Q: What does PBEsol+DMFT give for Sc2TiB6 [P6/mmm]?
A: The maximum PM-phase persistent d-shell moment is 0.099 μ_B, the largest instantaneous d-shell moment m_inst is 1.537 μ_B and the quasiparticle mass renormalization is 1.040.